| crystal | symmetry | system | method | remark | result |
|---|---|---|---|---|---|
| zinc blende gallium phosphide | F-43m, No. 216 | W(Ga), with the pure elements as reservoirs | DFT-HSE06 | a hybrid suits this metal reservoir poorly; not checked against measurements | formation energy with Fermi level in mid gap 3.23 eV; most stable charge with Fermi level in mid gap 0.00 e; formation energy with Fermi level at valence band top (charge +1) 2.20 eV; formation energy with Fermi level at valence band top (charge 0) 3.23 eV; formation energy with Fermi level at valence band top (charge -1) 4.75 eV |
| rutile titanium dioxide | P42/mnm, No. 136 | Cl(i), with the pure elements as reservoirs | rev-vdW-DF2 with HSE06 band edges | a lower state may be missing; the guest may have taken a host atom's site; not checked against measurements | formation energy with Fermi level in mid gap 3.94 eV; most stable charge with Fermi level in mid gap -1 e |
| tungstenite (tungsten disulfide) | P63/mmc, No. 194 | K(W), with the pure elements as reservoirs | rev-vdW-DF2 with HSE06 band edges | not converged with the cell's size; not checked against measurements | formation energy with Fermi level in mid gap 6.36 eV; most stable charge with Fermi level in mid gap -1 e |
| c-silicon | - | Mn(i), with the pure elements as reservoirs | rev-vdW-DF2 with HSE06 band edges | a lower state may be missing; not checked against measurements | formation energy with Fermi level in mid gap 1.61 eV; most stable charge with Fermi level in mid gap 0.00 e |
| hexagonal La2O3 | P-3m1 | H on O's site, on the 1a site with 6 La + 6 O neighbours at a mean 2.94 Å, with the pure elements as reservoirs | r²SCAN with HSE06 band edges | a lower state may be missing; not checked against measurements | formation energy with Fermi level in mid gap 3.68 eV; most stable charge with Fermi level in mid gap 1 e |
| alpha-arsenic tritelluride | - | In(As), on the 4i site with 6 Te neighbours at a mean 2.87 Å, with the pure elements as reservoirs | r²SCAN+rVV10 with HSE06 band edges | not checked against measurements | formation energy with Fermi level in mid gap -0.83 eV; most stable charge with Fermi level in mid gap 0.00 e |
| alpha-gallium(III) oxide | R-3c, No. 167 | P(i), with the pure elements as reservoirs | rev-vdW-DF2 with HSE06 band edges | a lower state may be missing; an unsure finite-size correction; not checked against measurements | formation energy with Fermi level in mid gap 1.00 eV; most stable charge with Fermi level in mid gap 3 e |
| zinc blende ZnTe | - | B(Te), with the pure elements as reservoirs | r²SCAN+rVV10 with HSE06 band edges | not checked against measurements | formation energy with Fermi level in mid gap 4.58 eV; most stable charge with Fermi level in mid gap -2 e |